Calculated properties

elementary step cyclo[C(CH2CH3)CH2CH2CH2CH2CH]* → cyclo[C(CH2CH3)CH2CH2CH2CHCH]* + H* on the Mo(321) surface | harmonic transition-state theory on RPBE//rev-vdW-DF2 | log10(kf/s⁻¹) at 200 °C 11.0 | log10(kf/s⁻¹) at 300 °C 11.4 | log10(kf/s⁻¹) at 400 °C 11.7 | log10 of the backward rate constant in site⁻¹ s⁻¹ at 300 °C and unit coverages 2.7 | log10 of the reactive sticking coefficient at 300 °C -3.9
the reaction SiH2Br* → SiHBr* + H* on Si-terminated Mo3Si(110) | harmonic transition-state theory on RPBE//rev-vdW-DF2 | log10(kf/s⁻¹) at 200 °C 8.1 | log10(kf/s⁻¹) at 300 °C 9.0 | log10(kf/s⁻¹) at 400 °C 9.6 | log10 of the backward rate constant in site⁻¹ s⁻¹ at 300 °C and unit coverages 10.2